First-principles data

| Formula | Symmetry | Method | Result |
|---|---|---|---|
| MnGaO3 | Pmma | DFT-r2SCAN | density 5.21 g/cm^3; energy above the convex hull of competing phases 11 meV per atom; cohesive energy (E$_{coh}$) 4.99 eV atom⁻¹ |
| Cr$_3$Hf$_4$Na$_2$O$_{24}$Si$_3$ | P-1 | DFT-r2SCAN | density 4.08 g/cm^3; energy above the convex hull of competing phases 90 meV per atom; cohesive energy (E$_{coh}$) 6.08 eV atom⁻¹ |
| In$_2$MgRh | Fm-3m | DFT-r2SCAN | density 8.13 g/cm^3; energy above the convex hull of competing phases 165 meV per atom; cohesive energy (E$_{coh}$) 3.24 eV atom⁻¹; total DOS at the Fermi energy 0.34 per eV per atom |
| Mg$_4$Pd$_5$Sn$_4$ | P-43m | DFT-PBEsol | density 7.31 g/cm^3; total DOS at the Fermi energy 0.41 per eV per atom |
| Au$_3$PdS$_8$ | P2/m | vdW-DF-cx | density 6.85 g/cm^3; energy above the convex hull of competing phases 95 meV per atom; total DOS at the Fermi energy 0.41 per eV per atom |
| O$_7$Si$_2$Zn$_3$ | C222$_1$ | DFT-r2SCAN | density 4.08 g/cm^3; energy above the convex hull of competing phases 50 meV per atom; cohesive energy (E$_{coh}$) 5.11 eV atom⁻¹ |
| Al$_4$As$_2$GeSe | I-4 | DFT-r2SCAN | density 3.65 g/cm^3; energy above the convex hull of competing phases 12 meV per atom; cohesive energy (E$_{coh}$) 3.84 eV atom⁻¹ |
| BBeSc | P6$_3$/mmc | r2SCAN+rVV10 | density 3.10 g/cm^3; energy above the convex hull of competing phases 136 meV per atom; cohesive energy (E$_{coh}$) 5.20 eV atom⁻¹; total DOS at the Fermi energy 0.37 per eV per atom |